Computed values

Al5Ni4Ti (P4/mmm) by TM → reflectivity at 589 nm 48.93 %, refractive index n (λ = 589 nm) 2.410, imaginary part of the refractive index at 589 nm 2.692, refractive index n (λ = 193 nm) 1.636, imaginary part of the refractive index at 193 nm 2.302
Zn2Mg2SeTe3 (P-4m2) by PBEsol+D3(BJ) → atomic volume 27.9 Å3/atom
W2Ni2Si3Ge (P4mm) by GAM → theoretical bandgap energy 0.00 eV
Zn5Ag (Cmmm), -0.75% uniaxial strain along [010] by HSE06 → N(E) within ~0.2 eV of EF 0.275 states/eV per atom, strain-induced change in total energy 0.111 meV atom⁻¹, uniaxial tensile stress (negative in compression) -0.386 GPa
BiInSe2 (R3m), +1% uniaxial strain along [1-100] by optB88-vdW (remark: doubtful: the k-points may have missed a band edge, or a crossing of bands) → theoretical minimum direct band gap 0.517 eV
C18H8B2N4O4 (P-1), at 2 GPa by rVV10 (remark: without LO-TO splitting) → highest-frequency Γ mode without LO–TO splitting 3204 cm-1
InAl5P2As4 (P3m1) by PBEsol → atomic volume 22.9 Å3/atom
Pd4Cu3Ge (I4/mmm) by r2SCAN → theoretical bandgap energy 0.00 eV
C3H6O (P2_1/c) by HSE06+D3(BJ) → theoretical bandgap energy 5.33 eV
Sb2Se2S (R3m) by vdW-DF-cx (remark: without LO-TO splitting) → highest-frequency Γ mode without LO–TO splitting 253 cm-1
orthorhombic perovskite TiCaO3 by revTPSS (remark: doubtful: it includes the strain energy of another functional's geometry) → formation energy -3.19 eV atom⁻¹; vs expt.: formation enthalpy -1660.6 kJ/mol, or -3.4422 eV/atom (298 K)
Ga2ZnS2TeSe (P1), -0.8% uniaxial strain along [001] by RS-DDH → onset of the high-absorption region (α ≥ 10/μm) 3.190 eV, reflectivity at 589 nm 22.25 %, refractive index n (λ = 589 nm) 2.786, imaginary part of the refractive index at 589 nm 0.000, refractive index n (λ = 193 nm) 2.456, imaginary part of the refractive index at 193 nm 2.096
CoAl7MoRu2 (Cm) by HSE06 → formation energy -0.54 eV atom⁻¹
RhFe2Zr3 (P4/mmm) by LDA → N(E) within ~0.2 eV of EF 0.770 states/eV per atom, spin polarization near EF 25.24 %, largest local magnetic moment (spin contribution) 0.409 μ_B, magneto-crystalline anisotropy energy per atom (positive values indicate an easy axis) -0.004 meV atom⁻¹, uniaxial magnetocrystalline anisotropy constant Ku (positive for easy axis) -0.043 MJ/m³, mL (most magnetic element) 0.013 μ_B
HgSn3Pb2Te6 (C2/m), -2.4% uniaxial strain along [010] by PBEsol → N(E) within ~0.4 eV of EF 0.314 states/eV per atom, uniaxial tensile stress (negative in compression) -1.085 GPa
Sc2GeO5 (C2/c), +2% uniaxial strain along [010], other dimensions held by PBEsol (remark: doubtful) → mh* (harmonic average over directions) 2.763 m_0
scheelite-type CaMoO4 (I41/a), +1.6% biaxial strain in the (100) plane, other dimensions held by PBEsol → mh* (harmonic average over directions) 2.158 m_0, strain-induced change in total energy 3.001 meV atom⁻¹, mean in-plane stress σ∥ (positive = tensile) 2.724 GPa
InGdSe2 (R-3m) by PBEsol → compression modulus 41 GPa
Co4PtPd3 (R3m) by r2SCAN → net magnetic moment μ 1.11 μB/atom
SnIn4S4 (Pa-3), on the lattice of In4SnSe4 by HSEsol → theoretical minimum direct band gap 1.698 eV, mh* (harmonic average over directions) 0.520 m_0
Ni3Rh2 (Immm) by PBEsol → lattice parameter along the a axis 2.601 Å, b-axis length 3.510 Å, unit cell dimension c 12.81 Å, density 10.84 g cm⁻³, mean nearest-neighbor separation 2.519 Å, shortest Ni–X distance (X in the first shell) 2.508 Å
zinc-blende MgSe (F-43m), +1.12% shear strain between [001] and [110] by HISS+SOC → theoretical bandgap energy 3.91 eV; vs expt.: unstrained MgSe (zincblende, F-43m): band gap 4.0 eV
NbZrSiGe (Pmmm), +1% biaxial strain in the (100) plane by r2SCAN → atomic volume 17.7 Å3/atom
Bi2Te3 (Fmm2) by RPA@r2SCAN → formation energy -0.22 eV atom⁻¹; vs expt.: Bi2Te3 (hexagonal, R-3m): formation enthalpy -78.7 kJ/mol, or -0.163 eV/atom (298 K)